Simulation summary

- trigonal CdS3Te3Zn5 in P3m1, No. 156: PBEsol volume per atom 24.3 Å^3/atom
- hexagonal CdHgSSe in P63mc, No. 186: BEEF-vdW (remark: without LO-TO splitting) highest phonon wavenumber at q = 0 (without LO–TO splitting) 255 cm-1